First-principles data

We ran AM05 on La2B4O8BrCl [P1, No. 1] and found that its excess enthalpy over a mechanical mixture of P-1 LaB2O4Cl and P-1 LaB2O4Br is 1.348 meV per atom.